Calculations on La6ZnGe (I4/mmm) with DFT-r2SCAN yield an average Bader volume of La of 31.0 Å^3, an average Bader volume of Zn of 28.0 Å^3 and an average Bader volume of Ge of 30.3 Å^3.

Calculations on NaCrGe2O6 (C2/c) with r²SCAN+U yield an average Bader volume of Na of 8.0 Å^3, an average Bader volume of Cr of 7.9 Å^3, an average Bader volume of Ge of 7.5 Å^3 and an average Bader volume of O of 13.9 Å^3.

Calculations on Hf2Ti3Sb2 (C2/m) with DFT-r2SCAN yield an average Bader volume of Hf of 19.9 Å^3, an average Bader volume of Ti of 14.2 Å^3 and an average Bader volume of Sb of 29.9 Å^3.

Calculations on KTl2Br4 (P2/m) with r²SCAN+rVV10 yield an average Bader volume of K of 21.9 Å^3, an average Bader volume of Tl of 29.3 Å^3 and an average Bader volume of Br of 41.0 Å^3.

With r²SCAN+rVV10, we obtain for Fr6OTe2 (P-3m1) an average Bader volume of Fr of 42.6 Å^3, an average Bader volume of O of 18.6 Å^3 and an average Bader volume of Te of 60.7 Å^3.

With DFT-r2SCAN, we obtain for La2MgZn4Al3 (P-4m2) an average Bader volume of La of 23.9 Å^3, an average Bader volume of Mg of 7.3 Å^3, an average Bader volume of Zn of 25.1 Å^3 and an average Bader volume of Al of 17.0 Å^3.

Calculations on Y5ZrZn4 (P4/mmm) with DFT-r2SCAN yield an average Bader volume of Y of 18.2 Å^3, an average Bader volume of Zr of 35.6 Å^3 and an average Bader volume of Zn of 27.8 Å^3.

With DFT-r2SCAN, we obtain for orthorhombic Nd2TiO5 an average Bader volume of Nd of 16.6 Å^3, an average Bader volume of Ti of 7.8 Å^3 and an average Bader volume of O of 15.5 Å^3.

With DFT-r2SCAN, we obtain for AgRhO2 (P63/mmc) an average Bader volume of Ag of 18.9 Å^3, an average Bader volume of Rh of 11.8 Å^3 and an average Bader volume of O of 10.1 Å^3.

With DFT-r2SCAN, we obtain for NiPt3 (Cmmm) an average Bader volume of Ni of 10.3 Å^3 and an average Bader volume of Pt of 15.8 Å^3.

With r²SCAN+rVV10, we obtain for RbBiSeS (R3m) an average Bader volume of Rb of 28.0 Å^3, an average Bader volume of Bi of 23.2 Å^3, an average Bader volume of Se of 36.2 Å^3 and an average Bader volume of S of 32.4 Å^3.

Calculations on LaRu2GeAs (I4mm) with DFT-r2SCAN yield an average Bader volume of La of 21.2 Å^3, an average Bader volume of Ru of 18.4 Å^3, an average Bader volume of Ge of 17.1 Å^3 and an average Bader volume of As of 18.7 Å^3.

With r²SCAN+rVV10, we obtain for C14H12F2N6O2S (P-1) an average Bader volume of C of 9.3 Å^3, an average Bader volume of H of 5.8 Å^3, an average Bader volume of O of 17.4 Å^3, an average Bader volume of N of 15.4 Å^3, an average Bader volume of S of 5.5 Å^3 and an average Bader volume of F of 15.7 Å^3.

Calculations on ScZr5N6 (C2/m) with DFT-r2SCAN yield an average Bader volume of Sc of 8.8 Å^3, an average Bader volume of Zr of 11.5 Å^3 and an average Bader volume of N of 12.9 Å^3.

With DFT-r2SCAN, we obtain for SrYSi2 (Amm2) an average Bader volume of Sr of 19.3 Å^3, an average Bader volume of Y of 19.3 Å^3 and an average Bader volume of Si of 29.7 Å^3.

With r²SCAN+rVV10, we obtain for W2MoSe4S2 (P3m1) an average Bader volume of W of 13.6 Å^3, an average Bader volume of Mo of 13.6 Å^3, an average Bader volume of Se of 24.1 Å^3 and an average Bader volume of S of 23.0 Å^3.